Computed values

Within transition-state theory on ωB97M-V//r2SCAN+rVV10, dicarbonyl(cyclopentadienyl)(ethyl)ruthenium adsorbed on a full inhibitor layer of bis(dimethylamino)dimethylsilane (bound by SiMe2(NMe2)2 + H* → SiC4H12N* + C2H7N; 2.1 per nm²), less one molecule per cell, on amorphous SiO₂ surface with an OH density of 4.1 nm⁻² (supercell area of 1.45 nm²) (remark: not checked against measurements; one patch of a glass that a learned potential made; the reference layer relaxed to a lower form; the slab has a lower form; with estimated vibrations) is found to have an Arrhenius Ea for molecular desorption at 250 °C of 0.73 eV, a common logarithm of k_des in s⁻¹ for the molecularly adsorbed species leaving intact at 150 °C of 9.2, a common logarithm of k_des in s⁻¹ for the molecularly adsorbed species leaving intact at 250 °C of 10.9 and a common logarithm of k_des in s⁻¹ for the molecularly adsorbed species leaving intact at 350 °C of 12.0.

Within transition-state theory on rev-vdW-DF2//r2SCAN+rVV10, MoCl5 adsorbed on clean (111) face of CoSi₂ exposing a Si-Co-Si triple layer (supercell area of 1.10 nm²) (remark: not checked against measurements; a lower, reacted state exists) is found to have an Arrhenius Ea for molecular desorption at 250 °C of 2.31 eV, a common logarithm of k_des in s⁻¹ for the molecularly adsorbed species leaving intact at 150 °C of -9.2, a common logarithm of k_des in s⁻¹ for the molecularly adsorbed species leaving intact at 250 °C of -3.9, a common logarithm of k_des in s⁻¹ for the molecularly adsorbed species leaving intact at 350 °C of -0.3 and a common logarithm of k_des in s⁻¹ for the molecularly adsorbed species leaving intact at 450 °C of 2.2.

Within transition-state theory on r2SCAN+rVV10, MoCl5 adsorbed on β-Si3N4(0001) with 6.0 Si-H and 6.0 NH per nm² (1.50 nm² cell) (remark: not checked against measurements; includes a rearrangement of the surface; the adsorbed molecule has a nearly broken bond) is found to have an Arrhenius Ea for molecular desorption at 250 °C of 0.84 eV, a base-10 logarithm of the Arrhenius A factor for non-dissociative desorption in s⁻¹ at 250 °C of 17.5, a common logarithm of k_des in s⁻¹ for the molecularly adsorbed species leaving intact at 150 °C of 7.5, a common logarithm of k_des in s⁻¹ for the molecularly adsorbed species leaving intact at 250 °C of 9.4, a common logarithm of k_des in s⁻¹ for the molecularly adsorbed species leaving intact at 350 °C of 10.7 and a common logarithm of k_des in s⁻¹ for the molecularly adsorbed species leaving intact at 450 °C of 11.6.

Within transition-state theory on r2SCAN+rVV10, HfCl4 adsorbed on a full inhibitor layer of benzenethiol (bound by PhSH → C6H5S* + ½ H2; 2.0 per nm²), less one molecule per cell, on clean W(110) surface (supercell area of 1.48 nm²) (remark: not checked against measurements; with estimated vibrations) is found to have an Arrhenius Ea for molecular desorption at 250 °C of 3.13 eV, a base-10 logarithm of the Arrhenius A factor for non-dissociative desorption in s⁻¹ at 250 °C of 18.3, a common logarithm of k_des in s⁻¹ for the molecularly adsorbed species leaving intact at 150 °C of -19.0, a common logarithm of k_des in s⁻¹ for the molecularly adsorbed species leaving intact at 250 °C of -11.9 and a common logarithm of k_des in s⁻¹ for the molecularly adsorbed species leaving intact at 350 °C of -7.0.

Trimethoxy(propyl)silane adsorbed on w-CoO(0001) with a bridging OH density of 5.7 × 10¹⁴ cm⁻² (Co native oxide model) (supercell area of 1.40 nm²) was studied in transition-state theory on rev-vdW-DF2//r2SCAN+rVV10 (remark: not checked against measurements; includes a rearrangement of the surface; this method nearly closes the oxide's gap), where its Arrhenius Ea for molecular desorption at 250 °C equals 1.09 eV, its common logarithm of k_des in s⁻¹ for the molecularly adsorbed species leaving intact at 150 °C equals 9.5 and its common logarithm of k_des in s⁻¹ for the molecularly adsorbed species leaving intact at 250 °C equals 12.0.

H2 adsorbed on amorphous WO3 with 4.1 OH per nm² (a model of tungsten's native oxide), carrying the product of O-H* + Mo(cht)(CO)3 → O-Mo(CO)3(cht·H)* (1.46 nm² cell) was studied in transition-state theory on optB88-vdW//r2SCAN+rVV10 (remark: not checked against measurements; one patch of a glass that a learned potential made; the precursor's own reaction is doubtful), where its Arrhenius Ea for molecular desorption at 250 °C equals 0.05 eV, its common logarithm of k_des in s⁻¹ for the molecularly adsorbed species leaving intact at 150 °C equals 11.8, its common logarithm of k_des in s⁻¹ for the molecularly adsorbed species leaving intact at 250 °C equals 11.9, its common logarithm of k_des in s⁻¹ for the molecularly adsorbed species leaving intact at 350 °C equals 12.0 and its common logarithm of k_des in s⁻¹ for the molecularly adsorbed species leaving intact at 450 °C equals 12.0.

Within transition-state theory on r2SCAN+rVV10, tetraisopropoxohafnium adsorbed on a full inhibitor layer of acetic acid (bound by AcOH → C2H3O2* + ½ H2; 6.7 per nm²) on bare Cu(111) (1.48 nm² cell) (remark: not checked against measurements; with estimated vibrations) is found to have an Arrhenius Ea for molecular desorption at 250 °C of 0.71 eV, a base-10 logarithm of the Arrhenius A factor for non-dissociative desorption in s⁻¹ at 250 °C of 19.9, a common logarithm of k_des in s⁻¹ for the molecularly adsorbed species leaving intact at 150 °C of 11.4 and a common logarithm of k_des in s⁻¹ for the molecularly adsorbed species leaving intact at 250 °C of 13.0.

Within transition-state theory on optB88-vdW//r2SCAN+rVV10, MoCl5 adsorbed on a full inhibitor layer of aniline (bound by aniline → C6H6N* + ½ H2; 3.3 per nm²) on clean Ru(101̄0) surface (supercell area of 0.92 nm²) (remark: not checked against measurements; each molecule is taken to wait as the bound ion; its electronic state is in doubt; r2SCAN+rVV10's magnetism here may be an artefact; the adsorbed precursor is ionized, so this holds only at about one per cell; with estimated vibrations) is found to have an Arrhenius Ea for molecular desorption at 400 °C of 1.70 eV, a common logarithm of k_des in s⁻¹ for the molecularly adsorbed species leaving intact at 250 °C of 0.4, a common logarithm of k_des in s⁻¹ for the molecularly adsorbed species leaving intact at 400 °C of 4.1 and a common logarithm of k_des in s⁻¹ for the molecularly adsorbed species leaving intact at 550 °C of 6.4.

Within transition-state theory on HSE06-D3(BJ)//r2SCAN+rVV10, HfCl4 adsorbed on a full inhibitor layer of benzotriazole (bound by benzotriazole + OH* → C6H4N3* + H2O; 4.2 per nm²), less one molecule per cell, on amorphous HfO2 with 6.7 OH per nm² (1.19 nm² cell) (remark: not checked against measurements; it binds more strongly between the inhibitors; one patch of a glass that a learned potential made; rates may be too high at low temperature; with estimated vibrations) is found to have an Arrhenius Ea for molecular desorption at 250 °C of 1.10 eV, a common logarithm of k_des in s⁻¹ for the molecularly adsorbed species leaving intact at 150 °C of 5.8, a common logarithm of k_des in s⁻¹ for the molecularly adsorbed species leaving intact at 250 °C of 8.3 and a common logarithm of k_des in s⁻¹ for the molecularly adsorbed species leaving intact at 350 °C of 10.0.

Within transition-state theory on r2SCAN+rVV10, H2 adsorbed on a full inhibitor layer of trimethylamine (bound by NMe3 → C3H8N* + ½ H2; 3.3 per nm²) on bare Mo(110) (1.54 nm² cell) (remark: this method missed its lab check on layers' densities and losses) is found to have an Arrhenius Ea for molecular desorption at 250 °C of 0.01 eV, a base-10 logarithm of the Arrhenius A factor for non-dissociative desorption in s⁻¹ at 250 °C of 13.0, a common logarithm of k_des in s⁻¹ for the molecularly adsorbed species leaving intact at 150 °C of 12.8, a common logarithm of k_des in s⁻¹ for the molecularly adsorbed species leaving intact at 250 °C of 12.8, a common logarithm of k_des in s⁻¹ for the molecularly adsorbed species leaving intact at 350 °C of 12.8 and a common logarithm of k_des in s⁻¹ for the molecularly adsorbed species leaving intact at 450 °C of 12.8.

Within transition-state theory on optB88-vdW//r2SCAN+rVV10, dicarbonyl(methylcyclopentadienyl)(nitrosyl)molybdenum adsorbed on a full inhibitor layer of aniline (bound by aniline → C6H6N* + ½ H2; 4.5 per nm²), less one molecule per cell, on clean (100) surface of TiN (supercell area of 1.78 nm²) (remark: not checked against measurements; its electronic state is in doubt; with estimated vibrations) is found to have an Arrhenius Ea for molecular desorption at 250 °C of 0.83 eV, a common logarithm of k_des in s⁻¹ for the molecularly adsorbed species leaving intact at 150 °C of 8.0, a common logarithm of k_des in s⁻¹ for the molecularly adsorbed species leaving intact at 250 °C of 9.9 and a common logarithm of k_des in s⁻¹ for the molecularly adsorbed species leaving intact at 350 °C of 11.2.

Within transition-state theory on r2SCAN+rVV10, tetrakis(dimethylamido)hafnium adsorbed on bare NiSi(010), in the setting Pnma, whose b is the shortest axis (1.13 nm² cell) (remark: not checked against measurements; crowded by its periodic images; the slab has a lower form) is found to have an Arrhenius Ea for molecular desorption at 250 °C of 3.50 eV, a base-10 logarithm of the Arrhenius A factor for non-dissociative desorption in s⁻¹ at 250 °C of 24.5, a common logarithm of k_des in s⁻¹ for the molecularly adsorbed species leaving intact at 150 °C of -17.2, a common logarithm of k_des in s⁻¹ for the molecularly adsorbed species leaving intact at 250 °C of -9.2, a common logarithm of k_des in s⁻¹ for the molecularly adsorbed species leaving intact at 350 °C of -3.8 and a common logarithm of k_des in s⁻¹ for the molecularly adsorbed species leaving intact at 450 °C of 0.1.